[r2SCAN-D4//ωB97X-D3(BJ)] gas-phase dissociative attachment (e + ZnCl2(C2H4) → C2H4 + ZnCl2⁻) (remark: not checked against measurements): thermochemical threshold at 0 K = -0.84 eV
[ωB97M-V//ωB97X-D3(BJ)] electron-impact cracking of NiHF gas to NiH⁺ + F + 2e⁻ (remark: not checked against measurements): thermochemical threshold at 0 K = 12.86 eV
[r2SCAN] α-Al2O3, (C_{O}–V_{O}) defect complex, defect charge of +2 (remark: such values missed their lab check): initial-state ΔBE(O 1s) vs. defect-free crystal (single atom at r = 2.1 Å from defect center) = 2.54 eV, initial-state ΔBE(O 1s) vs. defect-free crystal (single atom at r = 2.3 Å from defect center) = 1.12 eV, initial-state ΔBE(O 1s) vs. defect-free crystal (single atom at r = 2.6 Å from defect center) = 0.54 eV, initial-state ΔBE(O 1s) vs. defect-free crystal (single atom at r = 3.0 Å from defect center) = 1.12 eV, initial-state ΔBE(O 1s) vs. defect-free crystal (single atom at r = 3.2 Å from defect center) = 0.79 eV, oxygen 1s initial-state core-level shift (CLS) in binding energy with respect to the pristine crystal, for the one atom with the lower value among 2 inequivalent types 3.5 Å from the center of the defect = 1.05 eV
[r2SCAN+rVV10] a-SiO2 with a surface OH coverage of 4.1 per nm², reaction [C11H19O2]* + Ru(EtCp)2 → EtCp* + [C11H19O2]Ru(EtCp)* (Ru(EtCp)2 = bis(ethylcyclopentadienyl)ruthenium) at a full inhibitor layer of 2,2,6,6-tetramethyl-3,5-heptanedione (enol) (bound by Hthd + OH* → C11H19O2* + H2O; 1.4 per nm²), less one molecule per cell,, slab cell with a surface area of 1.45 nm² (remark: not checked against measurements; from a constrained structure, not a true saddle; one patch of a glass that a learned potential made; the slab has a lower form): ETS − E(separated reactants) = 5.49 eV, transition-state energy relative to the adsorbed state = 6.48 eV
[ωB97M-V//PBE0-D3(BJ)] gaseous Sn(Me-amd)2, Me-amd: N,N'-dimethylacetamidinato: spin multiplicity 2S+1 of the electronic ground state = 1
[HSE06] interstitial Se inside the layer in free-standing monolayer 1T-PtSe2 (remark: the same atoms are lower as another defect; such sites, shapes and spins missed their lab check): total spin moment, charge state +2 = 0.0 μ_B, total spin moment, charge state +1 = 1 μ_B, total spin moment, charge state -1 = 1 μ_B
[PBE0-D3(BJ)//ωB97X-D3(BJ)] unimolecular gas-phase decomposition of W(CO)4(NH3) to W(CO)3(NH3) + CO (remark: not checked against measurements): energy required to break the bond at T = 0 K = 1.96 eV
[transition-state theory on ωB97M(2)//PBE0-D3(BJ)] gas-phase reaction InH2(NHtBu) → InH + tBuNH2 (remark: not checked against measurements): log10 of the high-pressure-limit rate constant in s⁻¹ at 200 °C = -9.2, log10 of the high-pressure-limit rate constant in s⁻¹ at 300 °C = -5.3, log10 of the high-pressure-limit rate constant in s⁻¹ at 400 °C = -2.5